Computed values

With PBE+U, we obtain for K3ScCo2O6 [No. 58] a largest spin moment on one atom of 2.860 μB.